| crystal | space group | case | theory | remark | diffusion activation energy Q in the c direction at 300 °C for net transport of entire formula units (not tracer diffusion) [eV] | log10 of the mass-transport (not tracer) diffusion coefficient of whole formula units in cm²/s at 100 °C along the c axis | log10 of the mass-transport (not tracer) diffusion coefficient of whole formula units in cm²/s at 300 °C along the c axis | log10 of the mass-transport (not tracer) diffusion coefficient of whole formula units in cm²/s at 400 °C along the c axis |
|---|---|---|---|---|---|---|---|---|
| MoSi₂ | I4/mmm, no. 139 | stoichiometric composition | PBEsol + transition-state theory with r2SCAN vibrations | the same calculation in r2SCAN missed its lab check on diffusion in compounds; a lower path may exist; may not be converged with the cell's size | 8.45 | -111.3 | -71.5 | -60.5 |